The (100) surface of arsenopyrite-type RhP2 (P21/c) (5.3 Å film) was studied in optB88-vdW (remark: doubtful), where its work function Φ equals 5.16 eV.
Within r2SCAN, Ba₃NbO₉Sn₂ (P-3m1) (remark: doubtful: the cell and its end members may not have kept one structure) is found to have a mixing enthalpy with respect to Pm-3m BaSnO₃ and Pm-3m BaNbO₃ of 45.19 meV atom⁻¹.